[r2SCAN+rVV10] bare TiN(100), etch step CF4(g) → CF3 (on 2 Ti) + F (on 1 Ti) (CF4 breaking its C-F bond), 1.16 nm² cell: qTS(Ti) of the reacting atom (Bader) = 1.93 e, qTS(C) of the reacting atom (Bader) = 2.26 e, qTS(F) of the reacting atom (Bader) = -0.61 e
[r2SCAN+rVV10] bare anatase TiO2(001), etch step CH3Cl(g) → CH3 (on 1 O) + Cl (on 1 Ti), with the surface's Ti-O parted (CH3Cl breaking its C-Cl bond), 1.28 nm² cell (remark: the surface is metastable, as it has a lower form): qTS(Ti) of the reacting atom (Bader) = 2.29 e, qTS(O) of the reacting atom (Bader) = -1.08 e, qTS(C) of the reacting atom (Bader) = 0.13 e, qTS(Cl) of the reacting atom (Bader) = -0.50 e